First-principles data

Calculations on the transition state of the gas-phase silylation TiCl4 + SiHCl3 → Ti(SiCl3)Cl3 + HCl (singlet path) with ωB97X-D3(BJ) yield a magnitude of the imaginary wavenumber of 513 cm⁻¹, a Ti···H separation in the additional bonding contact between the reactants of 1.99 Å, a MBO of the extra Ti–H bond between the two reactants of 0.17 and a Hirshfeld partial charge summed over the first reactant's atoms of -0.01 e.